Computed values

Calculations on a Cu adatom on N-covered Cu(111) (θ = 0.25 ML) with transition-state theory on r²SCAN+rVV10 (remark: not checked against measurements; the added element's arrangement is assumed) yield a k_hop per path along the easiest direction (T = 25 °C) of 0.0070 s⁻¹, a k_hop per path along the easiest direction (T = 100 °C) of 7.2 s⁻¹, a k_hop per path along the easiest direction (T = 250 °C) of 20000 s⁻¹ and a k_hop per path along the easiest direction (T = 400 °C) of 1.6e+06 s⁻¹.